formula	space group	method	longitudinal acoustic velocity (polycrystalline average) [km/s]	vt (polycrystal) [km/s]	Debye temperature (elastic) [K]
InAlBP3	Cm	PBEsol+D3	6.760	3.840	481.4